FrAgSnCl4F2 [C2] by SOGGA → harmonic average of the effective mass of holes over crystal directions 3.069 m_0
SrRuGe3 [P63/mmc], (10-10) surface, 10.6 Å film by DFT-PBEsol → E_surf 1.1 J/m²